monoclinic HfO2 (-111) surface after fluorination (18.3 × 10¹⁴ F atoms/cm²), F atom (bonded to C; one of 3 alike) of intact adsorbed CF3COOH, surface coverage 0.76 nm⁻² | r2SCAN ΔSCF on r2SCAN+rVV10 geometries (remark: not checked against measurements; the surface is metastable, as it has a lower form; a bond of the surface opens) | F 1s BE shift (reference: F attached to C in CF3COOH vapor) -0.08 eV | initial-state component of the F 1s binding energy shift with respect to F bound to C in gaseous CF3COOH 0.75 eV | final-state relaxation contribution to the F 1s chemical shift from fluorine bonded to carbon in the free CF3COOH molecule -0.83 eV